Computed values

Ni₄CoO₅ (space group I4/m, no. 87) was studied in r2SCAN+U, where its magnetic moment equals 0.00 μ_B/atom. Pt₂CuGe (space group I4/mmm, no. 139) was studied in DFT-r2SCAN, where its magnetic moment equals 0.00 μ_B/atom.